DFT results

Within HSE06, CsTe (cesium telluride) [No. 55] is found to have a calculated widest gap near the Fermi level of 1.823 eV and a calculated gap between filled and empty levels of 1.823 eV.

Within HSE06, a Cs-for-Rb substitution (Cs_Rb) in RbTbS2 (rubidium terbium sulfide) [No. 166] (1 out of 7) is found to have a net spin moment of the cell of 42 μB and a largest spin moment on one atom of 5.899 μB.

Within TASK, a two-dimensional crystal of ordered W0.4Mo0.6Se2 is found to have an ionization energy of 5.33 eV.

A neutral Ca interstitial in Ca2MgPd3Sb4 [P-4m2] (30-atom cell, from the pure elements) was studied in r2SCAN, where its defect formation energy equals 0.85 eV.

An I-for-Te substitution (I_Te) (site 3 of 4) in Cd5ZnS2Te4 [No. 1] (1 out of 8) was studied in r2SCAN, where its substitution energy equals 0.87 eV.

Within PBEsol, a (010) slab of Rb2AgCl7 (rubidium silver chloride) [No. 12] (6.9 Å thick layer) is found to have a calculated band gap of 0.95 eV.

A Mg-for-Al substitution (Mg_Al) in Fe-Al compound Fe3Al [No. 225] (1 out of 8) was studied in r2SCAN (remark: doubtful), where its substitution energy equals 1.56 eV.

Within vdW-DF2, a neutral Al vacancy (V_Al) in ordered Ba0.5Sr0.5Al2 [No. 216] (24-site supercell) is found to have a density of states within about 0.4 eV of the Fermi level of 0.525 states/eV per atom.

The (110) surface of MgSnSb2 [I-42d] (9.2 Å film) was studied in PBEsol, where its electron affinity equals 4.42 eV.

A (11-20) slab of Ti2ZrMoC4 (titanium zirconium molybdenum carbide) [No. 160] (6.2 Å thick layer) was studied in PBEsol+DMFT, where its largest lasting moment of a d shell in the paramagnet equals 0.107 μB, its largest instantaneous moment of a d shell equals 1.717 μB and its mass enhancement of the quasiparticles equals 1.070.

V substituting for Al (4-fold site) in rhombohedral Al4C3 [R-3m] (1 in 36) was studied in PBEsol+DMFT, where its largest lasting moment of a d shell in the paramagnet equals 1.808 μB and its largest instantaneous moment of a d shell equals 2.289 μB.

NbW2S3Se3 [Cm] was studied in HSE06+D3(BJ), where its calculated band gap equals 0.00 eV.

Within PBEsol, a (10-10) slab of Lu-Cu-Al compound LuCuAl [No. 189] (6.0 Å thick layer) is found to have a work function of 3.40 eV.

Hg2Zn4SeTe5 [No. 8] was studied in HSE06, where its calculated widest gap near the Fermi level equals 1.102 eV and its calculated gap between filled and empty levels equals 1.102 eV.

Within PBEsol, Zr2CrTiMn2 [Cmcm] is found to have a transverse speed of sound in a polycrystal of 2.219 km/s and an elastic Debye temperature of 303.6 K.

Within r2SCAN, a (10-11) slab of Eu2O2S [No. 164] (11.9 Å thick layer) is found to have a surface energy of 1.40 J/m2.

A (10-10) slab of Zr3Ti3SiAs2 [No. 189] (6.0 Å thick layer) was studied in r²SCAN+SOC, where its work function equals 3.58 eV.

Within BEEF-vdW, CrGaSe3 (chromium gallium selenide) [No. 11] is found to have a largest spin moment on one atom of 3.005 μB.

An Ag-for-Cu substitution (Ag_Cu) in Ti-Cu-Al compound TiCuAl [No. 107] (1 out of 9) was studied in r2SCAN, where its lattice constant a equals 2.852 Å, its lattice constant c equals 10.70 Å, its mean distance from the doped site to its 12 nearest neighbours equals 2.750 Å and its change in volume per atom equals 1.631 %.

Within HSE06, a (010) slab of PbCd3S4 (lead cadmium sulfide) [No. 8] (8.4 Å thick layer) is found to have an electron affinity of 3.33 eV.

Within PBEsol, Cs2TeI4 [No. 139] is found to have a mean electron mass of 0.49 m_e.

Ag6CuPt7 [Amm2] was studied in EAM (force field), where its volume equals 15.4 Å³/atom.

Within r2SCAN, Ba2PdZn3Ga4 [P-4m2] is found to have a density of states within about 0.4 eV of the Fermi level of 0.450 states/eV per atom.

Within r²SCAN+rVV10, orthorhombic Ba2SiO4 is found to have an energy of formation of -3.33 eV/atom. In experiments on it, the formation enthalpy is -2287.8 kJ/mol, or -3.3874 eV/atom (298 K).

CaPtSn [P31m] was studied in rev-vdW-DF2, where its density of states within about 0.4 eV of the Fermi level equals 0.480 states/eV per atom.

Within SevenNet-0 (machine-learned potential), the Sc-Cu-Al compound Sc3CuAl2 [No. 123] (remark: without LO-TO splitting) is found to have a top optical phonon of 232 cm-1.

Within HSE06, ordered Mg0.25Hg0.75Se [No. 121] is found to have a calculated widest gap near the Fermi level of 0.772 eV and a calculated gap between filled and empty levels of 0.772 eV.

Within r²SCAN+SOC, a (11-20) slab of BaPdP (barium palladium phosphide) [No. 194] (8.3 Å thick layer) is found to have a calculated band gap of 0.00 eV.

Within r²SCAN+rVV10, a (100) slab of CaCoSi (calcium cobalt silicide) [No. 129] (9.7 Å thick layer) is found to have a density of states within about 0.2 eV of the Fermi level of 0.772 states/eV per atom.

Within PBEsol, K2NaIrH6 (potassium sodium iridium hydride) [No. 225] is found to have a mean electron mass of 0.47 m_e.

Within PBEsol, neutral Pt on the Ti site (Pt_Ti) in Ti-Pt-Pd compound Ti2PtPd [No. 65] (32-site supercell, all Δμ = 0 relative to the elemental phases) is found to have a defect formation energy of -0.23 eV.

A (111) thin film of Cu2P (copper phosphide) (roughly 12 Å in thickness, outermost Cu sites occupied by Au) was studied in LDA, where its density of states within about 0.2 eV of the Fermi level equals 0.443 states/eV per atom.